## Ti substituting for Si at the coincidence interface of C54 TiSi2(001) with Ta-terminated WC-type TaN(0001), one antisite atom per 1.38 nm², matched at 7:19 surface cells, rotated by 4.2°, TaN strained by -1.2% and -1.8%, with a the shortest axis and c the longest
DFT-r2SCAN results
remark: not checked against measurements; an idealized interface, with no sites tried inside the TaN; the host has moments that may be an artifact; the conductor would break within itself first
free-surface segregation energy from a substitutional site in bulk TiSi2 (negative if bound) (antisite atom on the TaN fracture surface): -0.68 eV